Calculated properties

When the (110) surface of USb (Pm-3m) (7.8 Å film) is calculated with rVV10, the density of states within about 0.2 eV of the Fermi energy is 1.712 states/eV per atom, the spin polarisation near the Fermi level is 81.86 % and the largest local spin magnetic moment μ_spin is 2.713 Bohr magnetons.
We ran HSE06 on the (110) AgRh2Sc3 surface (P4/mmm, #123) (9.0 Å film) and found that its density of states within about 0.2 eV of the Fermi energy is 0.531 states/eV per atom.
We ran BLYP on a thin (010)-oriented layer of C5Ti3V2 (about 8 Å thick) and found that its density of states within about 0.2 eV of the Fermi energy is 0.272 states/eV per atom.
When W5Ag3 (Immm) is calculated with LDA, the density of states within about 0.2 eV of the Fermi energy is 0.671 states/eV per atom.
When the (010) Ca2Cu2Sn surface (C2/c, #15) (11.2 Å film) is calculated with HISS, the density of states within about 0.2 eV of the Fermi energy is 0.251 states/eV per atom.
When 3C-silver is calculated with SCC-DFTB (tight binding), the density of states within about 0.2 eV of the Fermi energy is 0.338 states/eV per atom and the Fermi velocity averaged over the Fermi surface is 11.65 10⁵ m/s.
When the (001) surface of NiFe2Se4 (C2/m) (15.6 Å film) is calculated with PBEsol, the density of states within about 0.2 eV of the Fermi energy is 0.863 states/eV per atom, the spin polarisation near the Fermi level is -15.76 % and the largest local spin magnetic moment μ_spin is 2.215 Bohr magnetons.
When AgCoCu4 (P4mm, #99) is calculated with PBEsol, the density of states within about 0.2 eV of the Fermi energy is 0.650 states/eV per atom, the spin polarisation near the Fermi level is -55.40 %, the shear modulus (VRH average) is 57.06 GPa, the Hill-averaged Young's modulus is 153.4 GPa, the C11 is 264.9 GPa and the C12 is 91.37 GPa.